Within r2SCAN, Li3PaS4 in P2/c, No. 13 is found to have a magnetization M of 0.00 μB/atom.
Within r2SCAN, Ca2(CO3)F2 in Pbcn, No. 60 is found to have a magnetization M of 0.00 μB/atom.
Within r2SCAN, KPtBi2 in R3m, No. 160 is found to have a magnetization M of 0.00 μB/atom.
trinickel nitride (Ni3N) in Pm-3m, No. 221 was studied in r2SCAN (remark: the magnetic order is undecided), where its magnetization M equals 0.00 μB/atom.
HfCr2 in Fd-3m, No. 227 was studied in OFR2, where its magnetization M equals 0.00 μB/atom.
ilmenite-type CuVO3 in R-3, No. 148 was studied in r2SCAN+U, where its magnetization M equals 0.00 μB/atom.
Within r2SCAN, Ba2HfTiO6 in P4mm is found to have a magnetization M of 0.00 μB/atom.
Within r2SCAN, Cd3In2Se6 in R3 is found to have a magnetization M of 0.00 μB/atom.
V5Ge in Cmmm was studied in r2SCAN+rVV10 (remark: the magnetic order is undecided), where its magnetization M equals 0.00 μB/atom.
ZrNiGe in Pnma, No. 62 was studied in r2SCAN, where its magnetization M equals 0.00 μB/atom.
Sc3MgCu4 in R-3m, No. 166 was studied in r2SCAN, where its magnetization M equals 0.00 μB/atom.
NiAs-type IrSb was studied in r2SCAN, where its magnetization M equals 0.00 μB/atom.
Within HSE06, Tl3FeO6 in R-3, No. 148 is found to have a magnetization M of 0.00 μB/atom.
Mn3Ir5 in Cmmm, No. 65 was studied in r2SCAN, where its magnetization M equals 0.26 μB/atom.
Sb2TeSe2 in C2/m, No. 12 was studied in r2SCAN, where its magnetization M equals 0.00 μB/atom.
P4O7Se in P-1, No. 2 was studied in r2SCAN+rVV10, where its magnetization M equals 0.00 μB/atom.
yttrium orthoborate (YBO3) in Pnma, No. 62 was studied in HSE06, where its magnetization M equals 0.00 μB/atom.
Within HSE06, LuV2O6 in C2/m, No. 12 is found to have a magnetization M of 0.00 μB/atom.
Within r2SCAN, Li4MnFe3(BO3)4 in P1 is found to have a magnetization M of 0.00 μB/atom.
Within r2SCAN, HfZr5N4 in C2/m, No. 12 is found to have a magnetization M of 0.00 μB/atom.
Ba2CuF6 in Cmce, No. 64 was studied in r2SCAN+U (remark: the magnetic order is undecided), where its magnetization M equals 0.11 μB/atom.
Within PBEsol, Y12Ni6Pb in Im-3, No. 204 is found to have a magnetization M of 0.00 μB/atom.
Ba3Zr2O7 in I4/mmm, No. 139 was studied in HSE06, where its magnetization M equals 0.00 μB/atom.
Rh8Pd in I4/mmm was studied in r2SCAN, where its magnetization M equals 0.00 μB/atom.
Within r2SCAN, Ba2SrWO6 in C2/m, No. 12 is found to have a magnetization M of 0.00 μB/atom.
MnCoAl2 in P4/mmm was studied in r2SCAN, where its magnetization M equals 0.64 μB/atom.
Within OFR2, A15 Ti3Pd is found to have a magnetization M of 0.00 μB/atom.
Within r2SCAN+rVV10, neodymium gallium borate (NdGa3(BO3)4) in R3, No. 146 (remark: 4f moments left out) is found to have a magnetization M of 0.00 μB/atom.
Within r2SCAN, Mn2Pd9Bi in P4/mmm, No. 123 (remark: the magnetic order is undecided) is found to have a magnetization M of 0.82 μB/atom.
magnesium metasilicate (MgSiO3) in Pbcn, No. 60 was studied in r2SCAN, where its magnetization M equals 0.00 μB/atom.
GaSe2 in P21/c, No. 14 was studied in r2SCAN+rVV10, where its magnetization M equals 0.00 μB/atom.
Within rev-vdW-DF2, platinum sesquisulfide (Pt2S3) in Pmmn, No. 59 is found to have a magnetization M of 0.00 μB/atom.